Task: estimate the DFT (r2SCAN) result for the (001) surface of Nb2Pt3 [Immm] (7.1 Å film).
Answer: E_surf 2.6 J/m²

Task: estimate the DFT (r2SCAN) result for the (11-20) surface of WMoCrC3 [P3m1] (5.7 Å film).
Answer: E_surf 3.6 J/m²

Task: estimate the PET-OMAD-S (machine-learned potential) result for a CuAu₂Pd₂(110) slab [C2/m, No. 12] (10.6 Å slab).
Answer: E_surf 1.6 J/m²

Task: estimate the SevenNet-l3i5 (machine-learned potential) result for the (110) surface of VPd [P4/mmm] (3.8 Å film).
Answer: E_surf 1.8 J/m²

Task: estimate the DFT (PBEsol) result for the (110) surface of Pu [Fddd] (10.3 Å film).
Answer: E_surf 2.0 J/m²

Q: What does r²SCAN+D3(BJ) give for a Zn₂Cd₃S₅(100) slab [Imm2, No. 44] (7.9 Å slab)?
A: The E_surf is 0.6 J/m².

Task: estimate the DFT (PBEsol) result for a Pd₂PtZr(001) slab [Cmcm, No. 63] (4.6 Å slab).
Answer: E_surf 1.9 J/m²

Task: estimate the hybrid DFT (HSE06) result for a NiMoSi(100) slab [Pnma, No. 62] (8.9 Å slab) (remark: doubtful: it includes the strain energy of another functional's geometry).
Answer: E_surf 3.1 J/m²

Q: What does DFT (PBEsol) give for a MoHf₅N₆(10-10) slab [P-62m, No. 189] (9.2 Å slab)?
A: The E_surf is 2.8 J/m².

Task: estimate the DFT (r2SCAN) result for a SnCoIrSc(110) slab [F-43m, No. 216] (6.7 Å slab).
Answer: E_surf 1.6 J/m²

Q: What does PBEsol+U give for a VCoO₄(001) slab [C2/m, No. 12] (17.8 Å slab) (remark: doubtful: it includes the strain energy of another functional's geometry)?
A: The E_surf is 1.1 J/m².

Q: What does DFT (r2SCAN) give for a RhCr₈(101) slab [I4/mmm, No. 139] (8.1 Å slab)?
A: The E_surf is 3.4 J/m².

Q: What does DFT (r2SCAN) give for a Pd₂AsTe(11-20) slab [P-6m2, No. 187] (4.0 Å slab)?
A: The E_surf is 0.4 J/m².

Task: estimate the GAM result for a full-Heusler SnNi₂Nb(110) slab (10.8 Å slab) (remark: doubtful: it includes the strain energy of another functional's geometry).
Answer: E_surf 1.8 J/m²

Q: What does PET-OMAD-S+D3(BJ) (machine-learned potential) give for the (110) surface of Rb2Cd2SSe2 [C2/m] (8.1 Å film)?
A: The E_surf is 0.5 J/m².

Q: What does HSEsol give for the (110) surface of Sc5Co [C2/m] (12.4 Å film) (remark: doubtful: it includes the strain energy of another functional's geometry)?
A: The E_surf is 1.6 J/m².